Simulation summary

Crystal  Space group  Method  net magnetic moment μ [μ_B/atom]
Zn4TeS3  R3m, #160  r2SCAN+rVV10  0.00